Computed values

GGA-PBE predicts that tetragonal YTeF (space group P4/nmm, No. 129) has a computed smallest direct gap of 0.547 eV.